DFT results

According to r²SCAN, a Li dopant on a Na site (Li_Na) in juangodoyite Na₂CuC₂O₆ (sublattice concentration 1/8) has a cell parameter a of 5.564 Å, a length of lattice vector b of 8.063 Å, a c-axis lattice parameter of 6.145 Å, an average nearest-neighbor distance at the 6-coordinate dopant site of 2.293 Å and a ΔV/V (per-atom volumes) of -1.369 %.
According to r²SCAN, an isolated sheet of HfZrS₂Te₂ has a cell parameter a of 3.816 Å, a length of lattice vector b of 6.607 Å and a distance between the outermost atomic planes of 3.759 Å.